Calculated properties

## amorphous In-Ga-Zn oxide (In:Ga:Zn = 2:1:1), O atom (bonded to 2 In and 1 Ga; 3.91 Å from the defect) at interstitial H (charge -1; as a hydroxyl; nearest metals In at 2.6 Å, In at 2.6 Å, Ga at 2.6 Å, In at 3.0 Å and In at 3.1 Å)
DFT (r2SCAN) results
remark: not checked against measurements; a learned potential made the glass; it may ionize in a larger cell; metals trap two of the electrons, and in HSE06 such forms are almost never as stable as charge +1; includes a lasting rearrangement of the glass; without the cell's charged background, about 0.2 eV higher per unit of positive charge; with the core hole its sign may differ
initial-state oxygen 1s core-electron binding energy minus its mean value in the film without defects: -0.07 eV
change in the atom's initial-state O 1s binding energy on introducing the defect: 0.22 eV

## amorphous Si2N2O with 1.7 NH2, 3.4 OH and 3.4 NH per nm², C atom (in C5HF6O2, which has no bond to the surface; bonded to O and 2 C; one of 2 alike) of reacted hexafluoroacetylacetone (enol) (split into C5HF6O2 (with no bond to the surface) and H (on N)), coverage 0.85 per nm²
r2SCAN ΔSCF on r2SCAN+rVV10 geometries results
remark: its lab check passed, but had no case like this; one small patch, and a learned potential made the glass; the surface is metastable, as it has a lower form; other products may be lower
C 1s binding energy (referenced to the vacuum level of the adsorbate-free surface, calibrated to one measured line): 291.73 eV

## free-standing monolayer WS2 (2H) under 2% biaxial compression
hybrid DFT (HSE06) results
remark: such values missed their lab check
valence band edge position relative to vacuum: -6.03 eV

## AlN(10-10), with one F on each top Al and one H on each top N, after adsorbing 1.1 HF per nm², 0.93 nm² cell
r2SCAN+rVV10 results
number of back bonds broken in the simulation cell: 0.0

## wurtzite AlN with Ca on 8.33% of the cation sites and Si on 8.33% of the cation sites, (0001) film at +1% biaxial strain, one quasi-random Al40Ca4Si4N48 cell
DFT (PBEsol) results
remark: the same calculation in r2SCAN+rVV10 missed its lab check
ε∞ perpendicular to c: 4.76
optical dielectric constant along the c-axis: 4.95

## clean (0001) facet of Ru, reaction MoCl5 → MoCl5* (between the inhibitors) at a full inhibitor layer of butanethiol (bound by BuSH → C4H9S* + ½ H2; 5.7 per nm²), less one molecule per cell,, 1.57 nm² of surface per supercell
r2SCAN+rVV10 results
remark: not checked against measurements; the adsorbed precursor is ionized, so this holds only at about one per cell; the inhibitors move aside, over an unknown barrier; the top may be a constrained point on the way into the layer
activation energy Ea referenced to the adsorbed state: 0.34 eV

## 4H-SiC (P63mc), interstitial H next to interstitial H, net spin 1 μB at charge -1 and 0 μB at charge -2
DFT (r2SCAN) results
remark: one charge is never the lowest (negative U); the pair isn't bound at some charges
ΔQ (-1/-2): 1.03 amu^½ Å
largest atom displacement on changing charge state, -1/-2: 0.19 angstrom

## butanal adsorbed on TiN(111), with a full layer of NH in the places of the next N, molecular adsorption, coverage 1.08 nm⁻²
r2SCAN+rVV10 results
remark: an idealized termination
N-H(surf)···O hydrogen bond length (shortest, H···O): 2.26 angstrom

## polar orthorhombic (Pca21) Hf0.5Zr0.5O2 with Sr on 6.25% of the cation sites and compensating vacancies on 3.12% of the O sites, (001) film at 0% biaxial strain, one quasi-random Hf15Zr15Sr2O62 cell
r2SCAN+rVV10 results
mean Born dynamical charge of Sr: 2.64 e
mean Born dynamical charge of Hf: 5.19 e
mean Born dynamical charge of Zr: 5.26 e
mean Born dynamical charge of O: -2.61 e

## beta-nickel monoaluminide, point defect Re_Al
DFT (PBEsol) results
remark: not checked against measurements
formation energy relative to the unstrained crystal at -1.5% hydrostatic volume strain: 52 meV
formation energy relative to the unstrained crystal at +1.5% hydrostatic volume strain: -46 meV
E_f(ε) − E_f(0) for biaxial strain ε = -2% in the (001) plane: 7 meV
E_f(ε) − E_f(0) for biaxial strain ε = +2% in the (001) plane: -79 meV
formation energy relative to the unstrained crystal at -1% strain under [100] uniaxial stress: 4 meV
formation energy relative to the unstrained crystal at +1% strain under [100] uniaxial stress: -10 meV

## adsorbed H2O species on the N-terminated (10-11) facet of ε-phase TaN
rev-vdW-DF2 results
remark: this method missed its lab check
binding energy to the surface (negative if bound): -1.29 eV

## free-standing brookite TiO2 nanosheet with (100) faces and 6 cation layers, Miller indices refer to a 9.2 × 5.4 × 5.1 Å cell, 1 O per 28 Å² cell on each surface replaced by 2 Cl each
r2SCAN+rVV10 results
remark: not checked against measurements
in-plane surface stress τ in the direction of the 5.12 Å cell vector (positive in tension): -4.95 N/m
τ⊥ (surface stress normal to the 5.12 Å cell edge, tension positive): -2.33 N/m
abs. shear surface stress (along the 5.12 Å cell axis): 0.11 N/m

## orthorhombic W3NiB3 (tungsten nickel boride) (Cmcm), structure optimized with r2SCAN, axes chosen so that c > b > a
DFT (r2SCAN) results
⟨vF⟩: 5.28 ×10⁵ m/s

## amorphous InGaZnO4 quenched at 270 K/ps, O atom (bonded to 2 In, 1 Ga and 1 Zn at 1.87 to 2.32 Å), quenched structure 2, no defects
HSE06 on r2SCAN geometries results
remark: such values missed their lab check; a learned potential made the glass
C_Q(¹⁷O): 2.70 MHz

## hexagonal wurtzite GaN, (0001) film, in-plane biaxial strain -1%, best (lowest) unconstrained path found for reversing P in 48 f.u.
DFT-LDA results
remark: not checked against measurements
switching barrier Eb: 135.4 meV per formula unit

## the gas-phase dissociative ionization e⁻ + SiHBr → SiH + Br⁺ + 2 e⁻
PBE0-D3(BJ)//ωB97X-D3(BJ) results
remark: not checked against measurements
thermochemical threshold at 0 K: 15.50 eV

## H interstitial in an amorphous In-Ga mixed oxide (In:Ga = 1:2 by moles of metal), realization no. 2 of the 180-atom cell
HISS + transition-state theory with r2SCAN prefactors results
remark: a learned potential made the glass; the activation energy is too high, to judge by measurements
log10(D [cm²/s]) (q = +1, T = 100 °C): -20.1
log10(D [cm²/s]) (q = +1, T = 200 °C): -16.0
log10(D [cm²/s]) (q = +1, T = 300 °C): -13.3
log10(D [cm²/s]) (q = +1, T = 400 °C): -11.4

## amorphous In-Ga-Zn oxide (In:Ga:Zn = 5:1:6), O atom (bonded to 1 In and 3 Zn at 1.93 to 2.20 Å), defect-free, quenched sample 2
DFT (r2SCAN) results
remark: such values missed their lab check; a learned potential made the glass
C_Q(¹⁷O): -2.31 MHz
η (EFG): 0.44

## solid Mo(C5Me5)(CH2SiMe3)O2 (CH2SiMe3 has SMILES C[Si](C)(C)[CH2-]), molecular crystal, space group Pnma, 4 formula units per primitive cell, hypothetical packing copied from the W analogue
rev-vdW-DF2 results
⟨Mo–O⟩: 1.732 angstrom
⟨Mo–C⟩: 2.392 angstrom
closest approach of hydrogen atoms in different molecules: 2.08 angstrom
intermolecular d_min(C···H): 2.65 angstrom
intermolecular d_min(O···H): 2.55 angstrom
intermolecular d_min(Mo···C): 3.99 angstrom

## gaseous BiF3, name: bismuth trifluoride
binary-encounter-Bethe (BEB) theory on Hartree-Fock orbitals with an ωB97M-V threshold results
remark: not checked against measurements
total electron-impact ionization cross section Q_ion(200 eV): 5.57 Å²
total electron-impact ionization cross section Q_ion(500 eV): 3.63 Å²
total electron-impact ionization cross section Q_ion(1000 eV): 2.30 Å²

## reaction AlH(iPr-amd)* → AlH* + iPr-amd* on Cu(111), iPr-amd: N,N'-diisopropylacetamidinate
RPBE//rev-vdW-DF2 results
remark: DFT didn't follow the whole path
activation energy (Ea) relative to the adsorbed reactant state: 2.25 eV

## bare β-Si3N4 (0001) surface, Zr atom (bonded to 4 Cl, and to 3 N of the surface) of intact adsorbed ZrCl4, surface coverage 0.67 nm⁻²
HSE06 ΔSCF on r2SCAN+rVV10 geometries results
remark: its lab check passed, but had no case like this; the surface is metastable, as it has a lower form; its calibration, in a metal, may not carry over; less sure, as electrons probably drifted into a level that the hole pulls down; less sure for a transition metal in a compound
Zr 3d5/2 binding energy (referenced to the vacuum level of the adsorbate-free surface, calibrated to one measured line): 187.62 eV

## gas-phase reaction Mn(iPr-amd)2 → Mn(iPr-amd) + iPr-amd, iPr-amd: N,N'-diisopropylacetamidinato
a collision-limit estimate on PBE0-D3(BJ) results
remark: not checked against measurements
log10 k∞ (s⁻¹), upper bound, 200 °C: -21.9
log10 k∞ (s⁻¹), upper bound, 300 °C: -14.4
log10 k∞ (s⁻¹), upper bound, 400 °C: -9.2

## gas-phase reaction W(NEtMe)6 + H2O → W(NEtMe)5(OH) + HNEtMe
transition-state theory on r2SCAN-D4//PBE0-D3(BJ) results
remark: not checked against measurements; the barrier from the reactants' complex may be much higher
log10 of the pseudo-first-order rate constant in s⁻¹ at 100 Pa of co-reactant and 200 °C: -18.2
log10 of the pseudo-first-order rate constant in s⁻¹ at 100 Pa of co-reactant and 300 °C: -14.8
log10 of the pseudo-first-order rate constant in s⁻¹ at 100 Pa of co-reactant and 400 °C: -12.4

## H⁺ fragment ion production via e⁻ + ScH2(NH2) → ScH(NH2) + H⁺ + 2e⁻ in the gas phase
B2GP-PLYP-D3(BJ)//ωB97X-D3(BJ) results
remark: not checked against measurements
thermochemical threshold at 0 K: 16.65 eV

## Pbcn Hf0.5Zr0.5O2 (010) slab in vacuum (8 cation layers), hkl relative to a 4.9 Å × 5.7 Å × 5.2 Å cell, alternating Hf and Zr cation planes, unpassivated
r2SCAN+rVV10 results
remark: not checked against measurements; the k-mesh can miss a band edge
electron affinity from the bulk band edge for the surface with the higher vacuum level: 2.90 eV
electron affinity (EA) based on the bulk conduction band edge, on the side where the vacuum level is lower: 2.42 eV

## amorphous SiO2 film surface with an areal OH density of 4.1/nm², methoxo(methyl)bis(methylcyclopentadienyl)hafnium adsorbed on a full inhibitor layer of trimethoxy(propyl)silane (bound by Si(nPr)(OMe)3 + H* → SiC5H13O2* + CH4O; 2.8 per nm²), 1.45 nm² slab cell, gas phase at 10 Pa
transition-state theory on rev-vdW-DF2//r2SCAN+rVV10 results
remark: not checked against measurements; one patch of a glass that a learned potential made; the slab has a lower form; with estimated vibrations
log10 of the fractional coverage of physisorbed or chemisorbed intact molecules in equilibrium with the gas at 250 °C, not counting reactions: -9.4

## a-In-Zn-O (cation ratio In:Zn = 1:1), O atom (bonded to 3 In and 2 Zn; to 2 In and 2 Zn without the defect; 3.83 Å from the defect) at an O vacancy (charge +2; the missing O was bonded to 3 In and 1 Zn; nearest metals Zn at 2.1 Å, In at 2.2 Å, In at 2.5 Å, In at 2.7 Å and Zn at 3.4 Å)
LAK on r2SCAN geometries results
remark: such values missed their lab check; a learned potential made the glass
C_Q(¹⁷O): -2.49 MHz

## gaseous NBr⁻, quartet, in loosely held pieces, anion of: nitrogen monobromide
PBE0-D3(BJ)//ωB97X-D3(BJ) results
electronic energy difference E(doublet) − E(quartet): 0.27 eV

## adsorbate-free wurtzite-type ZnO(10-10), surface Zn atom (bonded to 3 O, and to Cl of the adsorbate; level with the adsorbate-free surface's top heavy atom; one of 4 alike) beside the adsorbed product of the step HfCl4 → HfCl3* + Cl*, surface coverage 0.75 nm⁻²
PBEsol ΔSCF on r2SCAN+rVV10 geometries results
remark: its lab check passed, but had no case like this; the product may have lower forms
ΔBE(Zn 2p3/2) vs. the substrate peak: 0.40 eV

## elementary step BO* → B* + O* on the Si-terminated (111) surface of C54-TiSi2
RPBE//rev-vdW-DF2 results
remark: the surface itself rearranges
activation energy (Ea) relative to the adsorbed reactant state: 1.37 eV

## gaseous ScH2(OH), name: dihydrido(hydroxo)scandium
binary-encounter-Bethe (BEB) theory on Hartree-Fock orbitals with an ωB97M-V threshold results
remark: not checked against measurements; Hartree-Fock's electronic state may differ from DFT's
peak electron-impact total ionization cross section (TICS): 6.54 Å²
electron ionization (EI) cross-section peak energy: 70 eV